Computed values

According to DFT-HSE06, TcTl₂OF₅ (space group Fmm2) has a calculated VBM–CBM gap of 1.39 eV. At the DFT-r2SCAN level, Eu₂LiCsO₄ (space group Cmcm) shows a calculated VBM–CBM gap of 0.00 eV. At the DFT-HSE06 level, Rb2LiCoH6 (space group P-3m1) shows a calculated VBM–CBM gap of 4.65 eV. According to DFT-HSE06, Ag3OsI2F6 (space group C2/m) has a calculated VBM–CBM gap of 1.95 eV. According to DFT-HSE06, SnNi₆Ge (space group P4/mmm) has a calculated VBM–CBM gap of 0.00 eV. According to DFT-HSE06, Cs₄AsH (space group C2/c) has a calculated VBM–CBM gap of 1.21 eV. At the DFT-HSE06 level, CuBiBaTe₃ (space group P2₁/m) shows a calculated VBM–CBM gap of 1.22 eV. At the DFT-HSE06 level, Sr4Nb2O9 (space group P1) shows a calculated VBM–CBM gap of 4.59 eV. At the r2SCAN+rVV10 level, C18H14N2O (space group C2/c) shows a calculated VBM–CBM gap of 2.02 eV. According to DFT-HSE06, Rb3Sr2NpSe6 (space group C2/m) has a calculated VBM–CBM gap of 1.32 eV. At the DFT-r2SCAN level, Ag₅MgCa₂ (space group I4/mmm) shows a calculated VBM–CBM gap of 0.00 eV. At the DFT-HSE06 level, K₂CsSbF₆ (space group R3) shows a calculated VBM–CBM gap of 5.80 eV. At the DFT-HSE06 level, C₁₄H₁₇ClO₃S (space group P2₁) shows a calculated VBM–CBM gap of 4.89 eV. According to DFT-HSE06, Cr4OF11 (space group C2) has a calculated VBM–CBM gap of 2.71 eV. At the DFT-HSE06 level, GeVO₂ (space group C2/m) shows a calculated VBM–CBM gap of 0.00 eV. According to DFT-HSE06, vanadium disulfate (V(SO₄)₂) (space group P1) has a calculated VBM–CBM gap of 2.38 eV. According to DFT-r2SCAN, PuCrAgO₆ (space group P3̄1c) has a calculated VBM–CBM gap of 0.00 eV. At the DFT-HSE06 level, LiNiH3 (space group Pm-3m) shows a calculated VBM–CBM gap of 0.00 eV. According to DFT-HSE06, Pr₃CCl₅ (space group C2/c) (remark: 4f levels left out) has a calculated VBM–CBM gap of 3.14 eV. According to DFT-HSE06, AgCeBr₆ (space group P1̄) has a calculated VBM–CBM gap of 1.00 eV. At the DFT-HSE06 level, NaVO(AsO4) (space group P21/c) shows a calculated VBM–CBM gap of 3.20 eV. At the r2SCAN+rVV10 level, In2GaBi (space group P4/mmm) shows a calculated VBM–CBM gap of 0.00 eV. According to DFT-HSE06, Ca2PdSnO6 (space group P21/c) has a calculated VBM–CBM gap of 2.50 eV. According to DFT-HSE06, C₂₀H₂₄N₂ (space group P1̄) has a calculated VBM–CBM gap of 3.57 eV. According to DFT-HSE06, KAg₃CdC₆N₆ (space group P312) has a calculated VBM–CBM gap of 3.56 eV. At the DFT-HSE06 level, RbNH₂SO₃ (space group Pbca) shows a calculated VBM–CBM gap of 7.19 eV. According to DFT-HSE06, Ag₂BaGeSeS₃ (space group P1) has a calculated VBM–CBM gap of 1.46 eV. According to DFT-HSE06, Pb₂EuP₂ (space group R3̄m) has a calculated VBM–CBM gap of 0.00 eV. According to DFT-HSE06, NiAgCl₂F₃ (space group C2/c) has a calculated VBM–CBM gap of 1.47 eV. At the DFT-HSE06 level, MgSmCsCl₆ (space group P312) (remark: 4f levels left out) shows a calculated VBM–CBM gap of 6.52 eV. According to DFT-HSE06, KAuS3 (space group C2/c) has a calculated VBM–CBM gap of 2.73 eV. According to DFT-r2SCAN, IrCo₅Fe₂ (space group I4/mmm) has a calculated VBM–CBM gap of 0.00 eV.